DFT results

We ran r2SCAN meta-GGA on Ca₂Ir₂AlSn₃ (space group Cm) and found that its optical reflectivity R at 450 nm is 42 %, its optical reflectivity R at 550 nm is 46 %, its optical reflectivity R at 633 nm is 48 % and its optical reflectivity R at 650 nm is 50 %. We ran r2SCAN meta-GGA on Ta₄Ru₅Rh (space group C2/m) and found that its optical reflectivity R at 450 nm is 58 %, its optical reflectivity R at 550 nm is 57 %, its optical reflectivity R at 633 nm is 56 % and its optical reflectivity R at 650 nm is 56 %. When La₂RhIrB₂N₂ (space group P4̄m2) is calculated with r2SCAN meta-GGA, the optical reflectivity R at 450 nm is 41 %, the optical reflectivity R at 550 nm is 41 %, the optical reflectivity R at 633 nm is 42 % and the optical reflectivity R at 650 nm is 42 %. When Ca₃ScIn₁₂ (space group P4/mmm) is calculated with r2SCAN meta-GGA, the optical reflectivity R at 450 nm is 75 %, the optical reflectivity R at 550 nm is 80 %, the optical reflectivity R at 633 nm is 81 % and the optical reflectivity R at 650 nm is 81 %. We ran r2SCAN meta-GGA on Sn (space group P63/mmc) and found that its optical reflectivity R at 450 nm is 89 %, its optical reflectivity R at 550 nm is 88 %, its optical reflectivity R at 633 nm is 86 % and its optical reflectivity R at 650 nm is 86 %. We ran r2SCAN meta-GGA on ZrBe (space group Cmcm) and found that its optical reflectivity R at 450 nm is 43 %, its optical reflectivity R at 550 nm is 47 %, its optical reflectivity R at 633 nm is 51 % and its optical reflectivity R at 650 nm is 52 %. When Ti₂IrZn (space group P4/mmm) is calculated with r2SCAN meta-GGA, the optical reflectivity R at 450 nm is 46 %, the optical reflectivity R at 550 nm is 57 %, the optical reflectivity R at 633 nm is 56 % and the optical reflectivity R at 650 nm is 56 %. When Ca₂Ag₃Zn₅ (space group P4̄m2) is calculated with r2SCAN meta-GGA, the optical reflectivity R at 450 nm is 74 %, the optical reflectivity R at 550 nm is 82 %, the optical reflectivity R at 633 nm is 83 % and the optical reflectivity R at 650 nm is 83 %. When Sc3CuN (space group Imma) is calculated with r2SCAN meta-GGA, the optical reflectivity R at 450 nm is 39 %, the optical reflectivity R at 550 nm is 41 %, the optical reflectivity R at 633 nm is 41 % and the optical reflectivity R at 650 nm is 41 %. When Ca₃Pt₈Ga (space group R3m) is calculated with r2SCAN meta-GGA, the optical reflectivity R at 450 nm is 56 %, the optical reflectivity R at 550 nm is 58 %, the optical reflectivity R at 633 nm is 55 % and the optical reflectivity R at 650 nm is 55 %. We ran r2SCAN meta-GGA on Mn₂WSi (space group Fm3̄m) and found that its optical reflectivity R at 450 nm is 65 %, its optical reflectivity R at 550 nm is 63 %, its optical reflectivity R at 633 nm is 61 % and its optical reflectivity R at 650 nm is 61 %. We ran r2SCAN meta-GGA on CaPdCu₂Ga₄ (space group R3̄m) and found that its optical reflectivity R at 450 nm is 46 %, its optical reflectivity R at 550 nm is 54 %, its optical reflectivity R at 633 nm is 64 % and its optical reflectivity R at 650 nm is 65 %. We ran r2SCAN+rVV10 on Y₅Bi₄Te (space group Immm) and found that its optical reflectivity R at 450 nm is 40 %, its optical reflectivity R at 550 nm is 41 %, its optical reflectivity R at 633 nm is 39 % and its optical reflectivity R at 650 nm is 39 %. When Ba2Au4InSn3 (space group P-4m2) is calculated with r2SCAN meta-GGA, the optical reflectivity R at 450 nm is 50 %, the optical reflectivity R at 550 nm is 53 %, the optical reflectivity R at 633 nm is 58 % and the optical reflectivity R at 650 nm is 58 %. When TiNbFe₄ (space group F4̄3m) is calculated with r2SCAN meta-GGA, the optical reflectivity R at 450 nm is 54 %, the optical reflectivity R at 550 nm is 59 %, the optical reflectivity R at 633 nm is 61 % and the optical reflectivity R at 650 nm is 62 %. When NdBe₁₃ (space group Fm3̄c) is calculated with r2SCAN meta-GGA, the optical reflectivity R at 450 nm is 43 %, the optical reflectivity R at 550 nm is 45 %, the optical reflectivity R at 633 nm is 46 % and the optical reflectivity R at 650 nm is 47 %. When Ru₂TaSn (space group I4/mmm) is calculated with r2SCAN meta-GGA, the optical reflectivity R at 450 nm is 56 %, the optical reflectivity R at 550 nm is 50 %, the optical reflectivity R at 633 nm is 47 % and the optical reflectivity R at 650 nm is 46 %. When Hf₂TiRh₉ (space group P4/mmm) is calculated with r2SCAN meta-GGA, the optical reflectivity R at 450 nm is 52 %, the optical reflectivity R at 550 nm is 60 %, the optical reflectivity R at 633 nm is 61 % and the optical reflectivity R at 650 nm is 62 %. When SrPt₃ (space group R3̄m) is calculated with r2SCAN meta-GGA, the optical reflectivity R at 450 nm is 55 %, the optical reflectivity R at 550 nm is 61 %, the optical reflectivity R at 633 nm is 63 % and the optical reflectivity R at 650 nm is 63 %. We ran r2SCAN meta-GGA on Mg₃Ir₄Sn (space group Pmmm) and found that its optical reflectivity R at 450 nm is 49 %, its optical reflectivity R at 550 nm is 53 %, its optical reflectivity R at 633 nm is 52 % and its optical reflectivity R at 650 nm is 52 %. When Sc₃RhAl₃Si₂ (space group P6̄2m) is calculated with r2SCAN meta-GGA, the optical reflectivity R at 450 nm is 50 %, the optical reflectivity R at 550 nm is 46 %, the optical reflectivity R at 633 nm is 51 % and the optical reflectivity R at 650 nm is 50 %. When Pd₄Pt₂In (space group C2/m) is calculated with r2SCAN meta-GGA, the optical reflectivity R at 450 nm is 62 %, the optical reflectivity R at 550 nm is 67 %, the optical reflectivity R at 633 nm is 70 % and the optical reflectivity R at 650 nm is 70 %. We ran r2SCAN meta-GGA on Sr₂Rh₂ZnGa (space group Ibam) and found that its optical reflectivity R at 450 nm is 58 %, its optical reflectivity R at 550 nm is 58 %, its optical reflectivity R at 633 nm is 62 % and its optical reflectivity R at 650 nm is 62 %. We ran r2SCAN meta-GGA on La₁₀Ge₃P₃ (space group P6̄2m) and found that its optical reflectivity R at 450 nm is 42 %, its optical reflectivity R at 550 nm is 42 %, its optical reflectivity R at 633 nm is 47 % and its optical reflectivity R at 650 nm is 48 %. When Ni₆PtB₃ (space group P2₁/m) is calculated with r2SCAN meta-GGA, the optical reflectivity R at 450 nm is 49 %, the optical reflectivity R at 550 nm is 55 %, the optical reflectivity R at 633 nm is 59 % and the optical reflectivity R at 650 nm is 59 %. We ran r2SCAN meta-GGA on pyrochlore Eu₂Ru₂O₇ and found that its optical reflectivity R at 450 nm is 26 %, its optical reflectivity R at 550 nm is 23 %, its optical reflectivity R at 633 nm is 25 % and its optical reflectivity R at 650 nm is 25 %. When NaCl-type DyS is calculated with r2SCAN meta-GGA, the optical reflectivity R at 450 nm is 51 %, the optical reflectivity R at 550 nm is 82 %, the optical reflectivity R at 633 nm is 89 % and the optical reflectivity R at 650 nm is 89 %. We ran r2SCAN meta-GGA on La₄PdIn₁₂ (space group Im3̄m) and found that its optical reflectivity R at 450 nm is 63 %, its optical reflectivity R at 550 nm is 69 %, its optical reflectivity R at 633 nm is 70 % and its optical reflectivity R at 650 nm is 70 %. When TaAl (space group Cmmm) is calculated with r2SCAN meta-GGA, the optical reflectivity R at 450 nm is 50 %, the optical reflectivity R at 550 nm is 58 %, the optical reflectivity R at 633 nm is 62 % and the optical reflectivity R at 650 nm is 63 %. When ScHfZr2N (space group P4/mmm) is calculated with r2SCAN meta-GGA, the optical reflectivity R at 450 nm is 49 %, the optical reflectivity R at 550 nm is 43 %, the optical reflectivity R at 633 nm is 47 % and the optical reflectivity R at 650 nm is 48 %. We ran r2SCAN meta-GGA on VMnNiPt (space group Pmmm) and found that its optical reflectivity R at 450 nm is 61 %, its optical reflectivity R at 550 nm is 67 %, its optical reflectivity R at 633 nm is 65 % and its optical reflectivity R at 650 nm is 64 %. When V₂W₂Mo₅ (space group P1̄) is calculated with r2SCAN meta-GGA, the optical reflectivity R at 450 nm is 57 %, the optical reflectivity R at 550 nm is 57 %, the optical reflectivity R at 633 nm is 60 % and the optical reflectivity R at 650 nm is 60 %.